First-principles data

r2SCAN+rVV10 predicts that a shorted capacitor of wurtzite Al0.67Sc0.33N (0001) between Ti-ended TiN(111) electrodes (8 cation planes thick, ordered alloy with zigzag chains of the rarer cation, rock-salt TiN strained to fit the film, abrupt single-domain model, polarized from bottom to top, with one N vacancy in the outermost layer at the bottom interface, one per 55 Å², neutral cell, planes counted from the interface that the polarization points away from) (remark: not checked against measurements; the electrode is strained by up to 5.6%) has a mean cation Bader charge in cation plane 1 of 1.81 e, a mean cation Bader charge in cation plane 2 of 2.22 e, a mean cation Bader charge in cation plane 3 of 2.23 e, a mean cation Bader charge in cation plane 4 of 2.23 e, a mean cation Bader charge in cation plane 5 of 2.23 e and a mean cation Bader charge in cation plane 6 of 2.23 e.